Within DFT-PBE, SrCaAl4Si4 in P2/m (-3% biaxial strain in the (001) plane, other dimensions held) (remark: doubtful) is found to have a DOS within ~0.2 eV of EF of 0.101 states/eV per atom.
ZrTe2 in P-3m1 (+1% biaxial strain in the (0001) plane) was studied in DFT (LDA), where its DOS within ~0.2 eV of EF equals 0.304 states/eV per atom, its average Fermi velocity equals 5.001 10⁵ m/s, its E(ε) − E(0) equals 1.537 meV atom⁻¹ and its avg. in-plane stress (+ = tension) equals 0.904 GPa.
Within rSCAN, orthorhombic ordered Sn0.5Ge0.5 in Pmna (under biaxial strain of -0.5% in the (001) plane) is found to have a DOS within ~0.2 eV of EF of 0.069 states/eV per atom, an E(ε) − E(0) of 0.427 meV atom⁻¹ and an avg. in-plane stress (+ = tension) of -0.466 GPa.
orthorhombic nickel monosilicide in Pmmn (ε = +3.6% along [010], all other strain components zero) was studied in DFT (LDA), where its DOS within ~0.2 eV of EF equals 0.275 states/eV per atom, its average Fermi velocity equals 5.737 10⁵ m/s, its E(ε) − E(0) equals 12.04 meV atom⁻¹ and its σ (uniaxial, tension positive) equals 9.208 GPa.
Within SCAN, Pd in Fm-3m is found to have a DOS within ~0.2 eV of EF of 1.982 states/eV per atom and an average Fermi velocity of 3.033 10⁵ m/s.
trigonal WMo2CrN4 in P3m1 was studied in WC (remark: doubtful), where its DOS within ~0.2 eV of EF equals 0.474 states/eV per atom.
Within DFT-PBEsol, orthorhombic TiNbCu4 in Amm2 (under biaxial strain of -0.5% in the (001) plane) is found to have a DOS within ~0.2 eV of EF of 0.638 states/eV per atom, an E(ε) − E(0) of 0.492 meV atom⁻¹ and an avg. in-plane stress (+ = tension) of -1.036 GPa.
hexagonal ordered Ta0.5Nb0.5N in P-6m2 ([11-20] axis strained uniaxially by +3%) was studied in DFT (LDA), where its DOS within ~0.2 eV of EF equals 0.080 states/eV per atom, its E(ε) − E(0) equals 14.96 meV atom⁻¹ and its σ (uniaxial, tension positive) equals 15.55 GPa.
Within TPSS, W2Re in Fmmm (+2% biaxial strain in the (001) plane, other dimensions held) is found to have a DOS within ~0.2 eV of EF of 0.780 states/eV per atom and an average Fermi velocity of 6.414 10⁵ m/s.
Within DFT (r2SCAN), hexagonal Ti2GaB in P6_3/mmc (cell parameters taken from Ti2GaC) is found to have a DOS within ~0.2 eV of EF of 0.573 states/eV per atom.
Within SCAN, Heusler LiAg2Sn in Fm-3m is found to have a DOS within ~0.2 eV of EF of 0.225 states/eV per atom and an average Fermi velocity of 12.34 10⁵ m/s.
Within optB88-vdW, hexagonal ordered CrP0.5As0.5 in P-6m2 is found to have a DOS within ~0.2 eV of EF of 0.626 states/eV per atom, an electron spin polarization in an energy window around EF of 24.13 % and a largest local spin magnetic moment μ_spin of 2.255 Bohr magnetons.
tetragonal La2Rh2In in P4/mbm (cell parameters taken from La2Rh2Cd) was studied in DFT-PBEsol, where its DOS within ~0.2 eV of EF equals 0.593 states/eV per atom.
Within DFT-PBEsol, tetragonal TaRu2Al in P4/mmm (under +2.25% shear between [100] and [001]) is found to have a DOS within ~0.2 eV of EF of 0.229 states/eV per atom, an average Fermi velocity of 4.876 10⁵ m/s, an E(ε) − E(0) of 2.696 meV atom⁻¹ and a stress in shear of 2.652 GPa.
Ti5Al2C3 MAX phase was studied in DFT-PBEsol, where its DOS within ~0.2 eV of EF equals 0.310 states/eV per atom.
tetragonal La2Ni2In in P4/mbm (under +3.38% shear between [100] and [001]) was studied in DFT-PBEsol, where its DOS within ~0.2 eV of EF equals 0.655 states/eV per atom, its E(ε) − E(0) equals 3.159 meV atom⁻¹ and its stress in shear equals 1.385 GPa.
rhombohedral TaW6Mo in R-3m (under +6.75% shear between [0001] and [1-100]) was studied in optB88-vdW, where its DOS within ~0.2 eV of EF equals 0.430 states/eV per atom.
Within DFT (LDA), tetragonal VTiC2 in P4/mmm is found to have a DOS within ~0.2 eV of EF of 0.407 states/eV per atom and an average Fermi velocity of 4.414 10⁵ m/s.
Within DFT (r2SCAN), trigonal Sn4C3Ge in P3m1 (under biaxial strain of -0.75% in the (11-20) plane) is found to have a DOS within ~0.2 eV of EF of 0.224 states/eV per atom.
Within DFT-PBE, rhombohedral AlV3O6 in R3 is found to have a DOS within ~0.2 eV of EF of 0.696 states/eV per atom, an electron spin polarization in an energy window around EF of 99.72 % and a largest local spin magnetic moment μ_spin of 1.872 Bohr magnetons.
orthorhombic NbRuCo in Imma (under biaxial strain of -1% in the (100) plane) was studied in DFT-PBEsol, where its DOS within ~0.2 eV of EF equals 1.329 states/eV per atom, its E(ε) − E(0) equals 3.964 meV atom⁻¹ and its avg. in-plane stress (+ = tension) equals -4.766 GPa.
Within DFT-PBE, trigonal NiCo2Si6 in P-3m1 (external pressure of 5 GPa) is found to have a DOS within ~0.2 eV of EF of 0.230 states/eV per atom.
Ruddlesden-Popper Sr2MoO4 (ε = +2.4% along [100], all other strain components zero) was studied in DFT-PBEsol, where its DOS within ~0.2 eV of EF equals 0.407 states/eV per atom, its E(ε) − E(0) equals 6.830 meV atom⁻¹ and its σ (uniaxial, tension positive) equals 6.458 GPa.
rhombohedral Cd2AsI in R-3m (under biaxial strain of +1% in the (10-10) plane) was studied in DFT-PBEsol, where its DOS within ~0.2 eV of EF equals 0.235 states/eV per atom, its average Fermi velocity equals 6.393 10⁵ m/s, its E(ε) − E(0) equals 0.954 meV atom⁻¹ and its avg. in-plane stress (+ = tension) equals 0.693 GPa.